First-principles data

With LC-ωPBE-D3(BJ)/SMD//B3LYP-D4, we obtain for the aqueous cleavage of the Si-Si bond of SiH3-SiH3 (a cluster model of silicon) by H3PO4 (3 further explicit waters, etchant at 1 mol/L, direct path with no adduct) (remark: this method missed its lab check) an activation free energy at 25 °C (largest rise from the reactants or any earlier minimum) of 143.1 kJ mol⁻¹ and a per-bond log10 TST rate (rate in s⁻¹) for 1 M etchant at T = 25 °C of -12.3.

Calculations on the reaction [C4H6O]H* + RuO4 → [C4H6O]ORuO2(OH)* at a full inhibitor layer of butanal (bound by butanal → C4H7O* + ½ H2; 3.8 per nm²) on bare Ru(0001) (1.57 nm² cell) with rev-vdW-DF2//r²SCAN+rVV10 (remark: not checked against measurements; its electronic state is in doubt; the adsorbed precursor is ionized, so this holds only at about one per cell) yield a reaction barrier from the adsorbed state of 0.55 eV.

Calculations on the reaction Mo(CO)6 → Mo(CO)5* + CO at a full inhibitor layer of trichloro(propyl)silane (bound by Si(nPr)Cl3 + H* → SiC3H7Cl2* + HCl; 2.6 per nm²) on a-Si3N4 with an areal density of 4.3 per nm² for NH2 and 4.3 per nm² for NH (1.16 nm² cell, gas at 10 Pa) with transition-state theory on optB88-vdW//r²SCAN+rVV10 (remark: not checked against measurements; its edge-sharing tetrahedra may be unusually reactive; one patch of a glass that a learned potential made; the slab has a lower form; with estimated vibrations) yield a log10 of the net rate per site in s⁻¹ at 150 °C, ignoring competing reactions of -20.5, a log10 of the net rate per site in s⁻¹ at 250 °C, ignoring competing reactions of -16.7 and a log10 of the net rate per site in s⁻¹ at 350 °C, ignoring competing reactions of -14.0.

With B2GP-PLYP-D3(BJ)//ωB97X-D3(BJ), we obtain for the gas-phase dissociative electron attachment e⁻ + Zr(OMe)3(SMe) → Zr(OMe)2(SMe) + OCH3⁻ (remark: not checked against measurements) a reaction threshold energy from thermochemistry at 0 K of 3.51 eV.

Calculations on N at a vacancy trap on the Ni sublattice of NiSi (space group Pnma) with PBEsol on rescaled r²SCAN geometries (remark: not checked against measurements) yield a log10 of the vacancy-to-host-atom ratio at which half of the nitrogen is trapped at 100 °C of -24.9, a log10 of the vacancy-to-host-atom ratio at which half of the nitrogen is trapped at 400 °C of -13.9 and a log10 of the vacancy-to-host-atom ratio at which half of the nitrogen is trapped at 800 °C of -8.9.

With r²SCAN, we obtain for Al (space group Fm-3m) (under a constant hydrostatic pressure of 4 GPa, in tension along [100], other stresses relaxed, stress and strain counted from the hydrostatic state) (remark: past the first instability in r2SCAN) a true stress in tension at 35% strain of 19.3 GPa, a true stress in tension at 37.5% strain of 19.2 GPa and a true stress in tension at 40% strain of 18.9 GPa.

Calculations on O-vacancy defect in a-In-Ga-Zn-O of metal composition In:Ga:Zn = 4:1:1 (atomic) (174-atom sample no. 4) with HISS + transition-state theory with r²SCAN prefactors (remark: a learned potential made the glass; not checked against measurements; the highest saddle's energy is only estimated; corrected for the glass's own relaxation) yield an activation energy for defect diffusion (charge +2, 100–400 °C) of 1.94 eV and a lg(D0 / cm² s⁻¹), charge state +2, Arrhenius fit over 100–400 °C of -0.3.

With r²SCAN+rVV10, we obtain for a surface Mo atom (bonded to 10 Mo, and to O of the adsorbate; 0.1 Å above the adsorbate-free surface's top heavy atom; one of 6 alike) beside intact adsorbed RuO4 on pristine molybdenum (110) substrate (coverage 0.89 per nm²) (remark: partly dissociated, with a bond stretched by over 18%; at best metastable, as a reacted form is lower) a lower end of the Mo–Mo bond-length range of 2.66 angstrom, a longest Mo–Mo bond of 3.21 angstrom and a length of the Mo-O bond to the adsorbed species of 2.16 angstrom.

With r²SCAN+rVV10, we obtain for single-layer GaSe covered by an antiparallel SnSe2 monolayer in the AbbA BaC arrangement (sites lettered from the bottom, anions in capitals, strained to a common lattice) (remark: not checked against measurements) a computed electronic band gap of 0.75 eV.

With HSE06, we obtain for an O vacancy with 2 N in place of 2 O beside it near the interface of amorphous HfO2 on amorphous In2O3 (0.6 Å into the amorphous In2O3 from interface 1) (remark: one site in one model) a total spin magnetic moment (q = +4) of 0.00 μ_B.

Calculations on interstitial H diffusion in Ti2CN (space group I4_1/amd) with r²SCAN+rVV10 on rescaled r²SCAN geometries (remark: not checked against measurements) yield an activation barrier for 3D migration neglecting zero-point vibrational energy of 0.56 eV and an activation energy for three-dimensional migration including r2SCAN zero-point energy of 0.42 eV.

With LDA, we obtain for polar orthorhombic (Pca21) Hf0.5Zr0.5O2 with Ni on 6.25% of the cation sites and compensating vacancies on 3.12% of the O sites (stress-free, one quasi-random Hf15Zr15Ni2O62 cell) (remark: the gap is narrow, which makes responses unsure) a tr(ε^S)/3 (static, relative) of 23.0, a static dielectric constant for E ∥ a (long axis), clamped cell of 19.9, a static dielectric constant along b at fixed strain of 23.9 and a static dielectric constant parallel to the polarization axis c at constant strain of 25.2.

With r²SCAN+rVV10 + transition-state theory with a kT/h prefactor, we obtain for a regular Ga-O bond near the interface of amorphous Al2O3 on β-Ga2O3(-201) (1.8 Å into the β-Ga2O3 from interface 1, total charge 0, reaction: Ga-O + H2 → Ga-H + H-O) (remark: one path at one site in one model; an end point may not be fully relaxed; the reactants have a lower arrangement; not checked against measurements) a log10 kf (kf in s⁻¹, ZPE-corrected) at 125 °C of -1.0 and a log10 kf (kf in s⁻¹, ZPE-corrected) at 400 °C of 4.9.

Calculations on the gas-phase reaction SiCl3(OAc) → SiCl3 + OAc with r²SCAN-D4//PBE0-D3(BJ) (remark: not checked against measurements) yield a bond strength as the dissociation enthalpy at T = 298 K of 434.7 kJ mol⁻¹.

With r²SCAN+rVV10//rev-vdW-DF2, we obtain for SiCl2I2* → SiClI2* + Cl* on the Si-terminated tetragonal WSi2(112) surface (remark: not checked against measurements; an adsorbate has partly split) a reaction energy relative to isolated adsorbed species, without coadsorbate interactions of -0.80 eV.

With ωB97M-V//r²SCAN+rVV10, we obtain for the reaction In(OCH3)* + F* + Si(CH3)3(OCH3)(g) → In(OCH3)2* + SiF(CH3)3(g) at a top In atom (originally bonded to 6 F) on InF3(01-12) surface (1.17 nm² cell) (remark: not checked against measurements) an energy change on ligand uptake of -0.33 eV.

With LAK on r²SCAN geometries, we obtain for an O atom (bonded to 3 In; 3.15 Å from the defect) at an O vacancy (charge 0; the missing O was bonded to 3 In and 1 Zn; nearest metals Zn at 1.7 Å, In at 1.8 Å, In at 2.2 Å, In at 2.6 Å and Zn at 3.5 Å) in amorphous In-Ga-Zn oxide (In:Ga:Zn = 2:1:1) (remark: such values missed their lab check; a learned potential made the glass) a ¹⁷O quadrupolar coupling constant C_Q of 4.78 MHz.

Calculations on the reaction Cu(dmap)* + H* → Cu* + Hdmap* on Cu(111) (Hdmap: 1-dimethylamino-2-propanol, dmap: 1-dimethylamino-2-propoxide) with rev-vdW-DF2 (remark: this method missed its lab check; the saddle is only one stage's, and another may be higher; DFT didn't follow the whole path) yield an energy barrier measured from the isolated adsorbed reactants of 0.85 eV.

With HSE06 on r²SCAN geometries, we obtain for an In atom (neighbours O at 2.03, 2.09, 2.12, 2.24 and 2.26 Å; nearest metal Zn at 3.01 Å; 3.2 Å from the defect) at interstitial H (charge 0; as H on metal; nearest metals Zn at 1.8 Å, Zn at 2.0 Å, In at 2.3 Å, In at 3.0 Å and Zn at 3.1 Å) in amorphous indium-zinc oxide (1:3 In:Zn) (remark: a learned potential made the glass; the structure isn't a minimum in HSE06; this form is never the stable one in HSE06) a s contribution to the local spin moment in the PAW sphere of -0.002 electrons, a p-projected spin density integrated over the atomic PAW sphere of -0.002 electrons and a d spin density integrated over the atom's PAW sphere of 0.000 electrons.

With scalar-relativistic r²SCAN, we obtain for an isolated neutral Na–Os atom pair (lowest electronic state found, positive if the Os end is positive) a net electric dipole at a pair distance of 0.6 Å of 1.31 D, a net electric dipole at a pair distance of 0.7 Å of 1.99 D, a net electric dipole at a pair distance of 0.8 Å of -1.32 D, a net electric dipole at a pair distance of 0.9 Å of 0.81 D, a net electric dipole at a pair distance of 1 Å of -4.36 D and a net electric dipole at a pair distance of 1.1 Å of -3.77 D.

Calculations on the gas-phase dissociation Ir(OMe)⁻ → Ir + OCH3⁻ with ωB97M-V//ωB97X-D3(BJ) (remark: not checked against measurements; a ground state's spin is unsure) yield an energy change on dissociation at 0 K of 2.61 eV.

Calculations on substitutional Y on the Hf site with a paired O vacancy at the 180° domain boundary on the (110) plane in polar Pca2₁ HfO2 (with the tetragonal pattern reversed and the polar layers in register, charge +1, defect at (0, 0, 0) and (0.25, -0.25, 0.25) of the non-polar parent's cell, 3-fold O site, one defect per 73 Å² of wall, wall moving with oxygen crossing the cation plane) with HSE06 on r²SCAN+rVV10 geometries (remark: not checked against measurements; depends on the cell's width; an upper bound; uncorrected for its images' field, which can attract the wall) yield a barrier to the wall stepping through the defect in the more favorable direction of 0.204 eV, an Ea for the wall step through the defect, harder direction of 1.306 eV, a largest overall uphill energy for the domain wall to get past the defect, easier of the two directions of 1.478 eV and an overall activation energy for the domain wall to cross the defect, harder direction of 1.479 eV.

Calculations on polar orthorhombic (space group No. 29) ZrO2 co-substituted with La (6.25% of cation sites) and Si (3.12% of cation sites) plus compensating O-site vacancies (1.56% of O sites) (stress-free, one quasi-random Zr29La2SiO63 cell, uniform polarization reversal with oxygen crossing the cation planes, through Pbcm) with r²SCAN+rVV10 yield a mean anion shift relative to the cation sublattice of 0.803 angstrom and an average dynamical charge per anion along the switching path of -2.01 e.

Calculations on a Si dangling bond (backed by three Si) with added H near the interface of nitrided SiO2 on Si(001) (1.4 Å into the Si from interface 1) with r²SCAN (remark: one site in one model; shallow levels aren't counted; a lower structure may be missing) yield a charge state of lowest formation energy over the whole Si band gap of 0.00 e.

Calculations on an O atom (bonded to 2 Ga; 3.15 Å from the defect) at an O vacancy (charge 0; the missing O was bonded to 4 Ga; nearest metals Ga at 1.5 Å, Ga at 1.8 Å, Ga at 2.3 Å, Ga at 2.3 Å and Ga at 3.4 Å) in amorphous Ga2O3 with r²SCAN (remark: such values missed their lab check; a learned potential made the glass) yield a ¹⁷O quadrupolar coupling constant C_Q of -6.11 MHz and a quadrupolar asymmetry of 0.45.

With ωB97X-D3(BJ), we obtain for gaseous WO2(OH)(OtBu) (name: (tert-butoxo)(hydroxo)dioxotungsten) a ZPE correction of 3.988 eV.

Calculations on rock salt-type ZnO:Sr (4.17% of cations) (stress-free, one quasi-random Zn46Sr2O48 cell) with r²SCAN (remark: the same calculation in HSE06 missed its lab check) yield a computed electronic band gap (counting any defect levels) of 1.63 eV.

With rev-vdW-DF2, we obtain for the reaction CH3C(O)CHCCH2* → CH3CCHCCH2* + O* on Al/Sc-terminated Al3Sc(111) (remark: this method missed its lab check) an activation energy from the adsorbed reactant of 0.62 eV and an Ea,app (from the gas-phase reactant) of -2.63 eV.

With ωB97M-V//ωB97X-D3(BJ), we obtain for the gas-phase dissociation AlClI → AlCl + I (remark: not checked against measurements) a D_0 of 1.34 eV.

With r²SCAN+rVV10, we obtain for a wurtzite Al0.67Sc0.33N(0001) film sandwiched between Ti-terminated TiN(111) electrodes under short-circuit conditions (8 cation planes thick, ordered alloy with zigzag chains of the rarer cation, rock-salt TiN strained to fit the film, abrupt single-domain model, with 2/3 N added for each outermost cation at its top interface, polarized away from the top interface, planes counted from the interface that the polarization points away from) (remark: not checked against measurements; the electrode is strained by up to 5.6%; an electrode reconstructed) a mean net Bader charge on the cations of cation layer 1 of 2.22 e, a mean net Bader charge on the cations of cation layer 2 of 2.23 e, a mean net Bader charge on the cations of cation layer 3 of 2.22 e, a mean net Bader charge on the cations of cation layer 4 of 2.22 e, a mean net Bader charge on the cations of cation layer 5 of 2.23 e and a mean net Bader charge on the cations of cation layer 6 of 2.23 e.

Calculations on Pd3As (space group I-4) (r2SCAN structure) with r²SCAN yield a ballistic conductance per unit area across the (001) plane of 0.393 ×10¹⁵ S/m², a ballistic conductance per unit area across the (100) plane of 0.249 ×10¹⁵ S/m², a ballistic conductance per unit area across the (110) plane of 0.253 ×10¹⁵ S/m², a ballistic conductance per unit area across the (101) plane of 0.373 ×10¹⁵ S/m² and a ballistic conductance per unit area across the (111) plane of 0.360 ×10¹⁵ S/m².

With HSE06, we obtain for Sr_{Hf} in baddeleyite-type HfO2 (net spin 2 μB at charge +2 and 1 μB at charge +1, in a metastable form at charge +1) (remark: the host itself traps this carrier about as well) a (2+/1+) charge transition level above the VBM of 0.47 eV and a (2+/1+) charge transition level below the CBM of 5.25 eV.